DFT results

We ran r2SCAN meta-GGA on ZnHgAg2Br4 (I-42m) and found that its density ρ is 5.45 g/cc, its decomposition energy (negative if stable) is 114 meV per atom and its E_coh per atom is 2.14 eV atom⁻¹. When Cu3Na2O4 (Pnma) is calculated with r2SCANh (remark: the magnetic order is undecided), the largest local moment is 0.67 Bohr magnetons, the saturation magnetic polarisation Js is 0.11 T and the magnetic energy difference ΔE = E_other − EFM (lowest-energy other order) is 3 meV per magnetic atom.